Computed values

| formula | space group | system | method | substitution energy E_sub [eV] |
|---|---|---|---|---|
| MoCoGe | P31m, No. 157 | Si atom occupying a Ge lattice site (SiGe) (next to 3 Co and 6 Mo), 1-in-9 replacement | PBE | -0.91 |
| InGaO₃ | P6₃/mmc, No. 194 | Cd atom occupying a Ga lattice site (CdGa), 1-in-6 replacement | PBE | 3.65 |
| ordered AlP₀.₇₅As₀.₂₅ | R3m, No. 160 | Se atom occupying a P lattice site (SeP) (site 2 of 3), 1-in-12 replacement | PBE | 0.60 |
| ordered Si₀.₈₇₅Ge₀.₁₂₅ | P4̄3m, No. 215 | As atom occupying a Ge lattice site (AsGe), 1-in-4 replacement | PBE | 0.40 |